Computed values

formula & space group & case & functional & remark & result \\
\hline
clean Ir(111) & - & band of the rock of CH3 bonded to Si (the highest in wavenumber of 3 such; 3 modes per cell) at the reacting site after the step SiHMe3 → SiMe3* + H*, lateral cell size 1.0 nm² & PBEsol & not checked against measurements; the product may have lower forms & integrated IR absorption intensity per cell, polarised along the surface normal 65 km/mol \\
alpha-Al$_2$O$_3$ & R$\bar{3}$c & point defect Na$_\text{Al}$, charge 0, spin 1, about C1 symmetry, nucleus: Al with 6 O at 1.81 to 2.02 Å, 1.88 Å from the atom with the most spin, mean of 2 alike & PBEsol on HSE06 geometries & - & quadrupole coupling constant C$_Q$(²⁷Al) -5.53 MHz; atomic spin population (Voronoi partitioning) -0.003 electrons \\
Si(111) with a full monolayer of Cl, one bound to each top Si atom & - & Xe atom (no bond to the surface) of reacted XeF2 (split into Xe (with no bond to the surface) and 2 × F (on Si)), surface concentration Γ = 0.87 nm⁻² & PBEsol ΔSCF on r2SCAN+rVV10 geometries & its lab check passed, but had no case like this; other products may be lower & E$_B$(Xe 3d5/2) (adsorbate-free surface E$_{vac}$ = 0, calibrated to one experimental line) 675.10 eV \\
α-cristobalite SiO$_2$(101) at a hydroxyl coverage of 4.9 nm⁻² (one OH per silanol Si) & - & reaction O-BF2* + H2O → O-BF(OH)* + HF (co-reactant's ligand exchange; following O-H* + BF3 → O-BF2* + HF; the grafted B is bonded to one O of the surface), periodic cell with a 1.63 nm² cross section & transition-state theory on r2SCAN+rVV10 & this method missed its lab check on barriers; the products lie above the transition state & lg(k/s⁻¹) for passage over the barrier from the adsorbed state at 300 °C 6.6; lg(k/s⁻¹) for passage over the barrier from the adsorbed state at 400 °C 7.5 \\
baddeleyite-type HfO$_2$ & - & Sc$_\text{Hf}$-Li$_\text{i}$ associate, charge +1, spin 1/2, about C1 symmetry, nucleus: O with 1 Li at 2.14 Å, 1 Sc at 2.19 Å and 2 Hf at 2.21 to 2.27 Å, with the most spin & DD-PBE0 on HSE06 geometries & - & ¹⁷O Fermi contact term -43.2 MHz; axial component of the ¹⁷O hyperfine tensor, (A∥ − A$_{iso}$)/2 -118 MHz; ¹⁷O quadrupolar coupling constant C$_Q$ -13.7 MHz; atomic spin population (Voronoi partitioning) 0.781 electrons \\
SiO$_2$ on strained Si$_{0.75}$Ge$_{0.25}$(001), lattice-matched in-plane to Si & - & Si dangling bond (backed by two Si and one Ge, a centre of the Pb family) near the interface, 0.9 Å into the Si0.75Ge0.25 from interface 1, total charge 0, reaction: Si-F + H2O → Si-OH + HF & HISS + transition-state theory with a kT/h prefactor & one path at one site in one model; the reactants have a lower arrangement; not checked against measurements & base-10 logarithm of the zero-point-corrected forward rate in s⁻¹ at 125 °C 2.2; base-10 logarithm of the zero-point-corrected forward rate in s⁻¹ at 400 °C 6.8 \\
AlAs(110), otherwise clean & - & reaction SiH3* → SiH2* + H* (decomposition of an adsorbed fragment; the group's H moves to a surface Al atom that is two bonds from its site, and its Si atom bonds to a surface As atom that is three or more bonds from its site) at two bonded surface atoms (Al-SiH3 and As-H), periodic cell with a 1.36 nm² cross section & HSE06-D3(BJ)//r2SCAN+rVV10 & not checked against measurements & E$_{rxn}$ 0.02 eV; reaction energy (to the product, at the best site found) -0.14 eV \\
AlLuSi & Cmcm & single-crystalline, specularity parameter p = 0, average over crystal orientations & RPBE + a Boltzmann size-effect model & not checked against measurements; its bulk resistivity comes from a calculation that missed its lab check & resistivity of a 5 nm wide square wire at 295 K 62.9 μΩ·cm; resistivity of a 10 nm wide square wire at 295 K 40.6 μΩ·cm; resistivity of a 20 nm wide square wire at 295 K 29.2 μΩ·cm; resistivity of a 50 nm wide square wire at 295 K 22.5 μΩ·cm \\
amorphous In-Zn-O with In:Zn = 5:1 & - & O atom (bonded to 4 In and 1 Zn; 3.46 Å from the defect) at an O vacancy (charge +2; the missing O was bonded to 2 In and 1 Zn; nearest metals Zn at 2.3 Å, In at 2.5 Å, In at 2.9 Å, Zn at 3.2 Å and In at 3.2 Å) & HSE06 on r2SCAN geometries & such values missed their lab check; a learned potential made the glass & C_Q(¹⁷O) -2.14 MHz \\
amorphous In-Ga-Zn-O (In:Ga:Zn = 2:1:2) & - & Zn atom (bonded to 4 O; 3.71 Å from the defect) at an O vacancy (charge +2; the missing O was bonded to 2 In, 1 Ga and 1 Zn; nearest metals Ga at 2.1 Å, Zn at 2.4 Å, In at 2.4 Å, In at 2.7 Å and Ga at 3.0 Å) & r²SCAN & such values missed their lab check; a learned potential made the glass; includes a lasting rearrangement of the glass & ⁶⁷Zn C_Q 30.8 MHz; quadrupolar asymmetry parameter η$_Q$ 0.59 \\
Pd(111) + 1.0 Cl nm⁻² (terrace) & - & etch step *Pd + *Cl → PdCl(g) (the Pd is an adatom, and takes Cl from the terrace), lateral cell area of 1.05 nm² & RPBE//r2SCAN+rVV10 & not checked against measurements; its electronic state is in doubt & ΔE$_r$ for forming the adsorbed products, before they desorb 0.03 eV; reaction energy to the adsorbed product in its lowest form found -0.21 eV \\
clean InAs(110) & - & reaction GaCl3(g) → GaCl2* + Cl* (dissociative adsorption; GaCl2 goes to the As atom and Cl to the In atom) at two bonded surface atoms (bare In and bare As), 1.57 nm² cell & r2SCAN+rVV10 & - & TS distance between the Ga and As atoms that become bonded 2.34 Å; TS distance between the Cl and In atoms that become bonded 2.42 Å; R(Ga-Cl) in the transition-state geometry, bond broken 3.42 Å; lower bound on ν$_{imag}$ at the transition state 56 1/cm \\